Q: What does PBEsol give for the (100) surface of YFeNiSi2 (No. 119) (3.8 Å thin film) (remark: doubtful)?
A: The mean distance to the nearest neighbour is 2.319 Å, the distance between the film's outermost nuclei is 2.927 Å and the shortest distance between two atoms is 2.219 Å.

Q: What does LDA give for the (11-20) surface of ScYAlN3 (No. 156) (4.7 Å thin film)?
A: The mean distance to the nearest neighbour is 2.037 Å, the distance between the film's outermost nuclei is 3.431 Å and the shortest distance between two atoms is 1.848 Å.